| Formula | Space group | Case | Functional | Remark | Result |
|---|---|---|---|---|---|
| Ti$_2$Ir$_3$Rh$_3$ | P$\bar{6}$m2, hexagonal | - | PBEsol+DMFT | - | largest paramagnetic-state d-shell local moment at long times 0.088 Bohr magnetons; largest equal-time local magnetic moment of any d shell 1.565 Bohr magnetons |
| HfZrTa4 | F-43m | neutral Hf-on-Ta antisite, 24-atom cell | DFT-PBEsol | - | D(E) averaged from about 0.4 eV below to about 0.4 eV above E$_F$ 1.731 states/eV per atom |
| Tl4ZrS4 | C2/m | - | DD-PBE0 | - | calculated largest gap near E$_F$ 1.704 eV; calculated E$_{gap}$ (HOMO-LUMO) 1.704 eV |
| BaLa$_2$PdO$_5$ | P4/mbm, tetragonal | $\mathrm{Cl_{O}}$ center (6-fold site), 1 in 20 | TM | - | calculated E$_{gap}$ (HOMO-LUMO) 0.804 eV |
| Mn$_3$Co$_2$Te$_6$ | R$\bar{3}$, rhombohedral | - | DFT (r2SCAN) | doubtful | bulk modulus B 59 GPa |
| CdSnSiO$_5$ | C2/c, monoclinic | $\mathrm{Al_{Si}}$ center, 1 in 4 | AM05 | - | calculated largest gap near E$_F$ 2.308 eV; calculated E$_{gap}$ (HOMO-LUMO) 0.000 eV |
| HfRuSb | F-43m | (110) surface, 17.7 Å film | TM | - | D(E) averaged from about 0.2 eV below to about 0.2 eV above E$_F$ 1.054 states/eV per atom |
| V3Te2 | I4/mmm | sheet, 3 layers | DFT (LDA) | - | work function Φ 4.12 eV |
| CrCu$_7$ | Fm$\bar{3}$m, cubic | $\mathrm{Cu_{Cr}}$[0] center, 32-atom cell, Cu-rich | DFT (r2SCAN) | - | E$_f$ 0.01 eV |
| SiSe2 | P-4m2 | sheet, 3 layers | DFT (LDA) | - | conduction-band effective mass 0.22 mₑ |
| La$_2$FePd$_3$As$_4$ | C222, orthorhombic | $\mathrm{Zn_{Pd}}$ center (4-fold site), 1 in 9 | DFT-PBEsol | not the ground state | D(E) averaged from about 0.4 eV below to about 0.4 eV above E$_F$ 0.573 states/eV per atom; spin polarisation in the vicinity of the Fermi level -32.31 %; max. atomic spin moment m$_s$ 2.047 Bohr magnetons |
| Y$_3$RhSi$_3$ | P$\bar{1}$, triclinic | $\mathrm{Y_{i}}$[0] center, 28-atom cell | BEEF-vdW | - | D(E) averaged from about 0.4 eV below to about 0.4 eV above E$_F$ 0.542 states/eV per atom |
| TaVB4 | P6/mmm | - | r2SCAN+D3(BJ)-ATM+SOC | - | D(E) averaged from about 0.2 eV below to about 0.2 eV above E$_F$ 0.370 states/eV per atom |
| CdHg$_3$Te$_4$ (11$\bar{2}$0) | R3m, rhombohedral | 6.9 Å film | HISS | - | calculated band-gap energy 1.79 eV |
| Fe$_3$Ge | Pm$\bar{3}$m, cubic | $\mathrm{Cu_{Fe}}$ center, 1 in 24 | DFT (r2SCAN) | - | D(E) averaged from about 0.4 eV below to about 0.4 eV above E$_F$ 0.465 states/eV per atom; spin polarisation in the vicinity of the Fermi level -13.59 %; total spin moment m$_s$ of the cell 60.39 Bohr magnetons; max. atomic spin moment m$_s$ 2.777 Bohr magnetons |
| BaMgAl2 | C2/m | - | PET-OMAD-S (machine-learned potential) | - | bulk modulus B 32 GPa |
| Hf$_6$PdGa$_2$ | P$\bar{6}$2m, hexagonal | - | SevenNet-l3i5 (machine-learned potential) | - | formation energy per atom -0.43 eV per atom |
| AgNi$_5$Se$_8$ | I$\bar{4}$m2, tetragonal | $\mathrm{Se_{Ni}}$[0] center (4-fold site), 28-atom cell | HISS | - | D(E) averaged from about 0.4 eV below to about 0.4 eV above E$_F$ 0.385 states/eV per atom |
| Sr2Ca2Zn3 | R-3m | - | optPBE-vdW | - | mean atomic volume 31.1 Å3/atom |
| Pd4In3Al | R3 | neutral Pd-on-Al antisite, 32-atom cell | DFT (r2SCAN) | - | D(E) averaged from about 0.4 eV below to about 0.4 eV above E$_F$ 0.368 states/eV per atom |
| Co$_3$GaAl$_2$In | C2/m, monoclinic | - | DFT-PBEsol | - | total magnetic moment per atom 0.12 μ_B/atom |
| BaSrSnGeN4 | I-4 | - | LMBJ | - | harmonic mean of the directional hole effective masses 1.269 mₑ |
| hafnium silicate | I4$_1$/amd, tetragonal | - | DFT-PBEsol | doubtful | conduction-band effective mass 3.10 mₑ |
| W$_4$Co$_8$Ni$_3$Pt | I4/mmm, tetragonal | - | MACE-MPA-0 (machine-learned potential) | - | mean atomic volume 12.1 Å3/atom |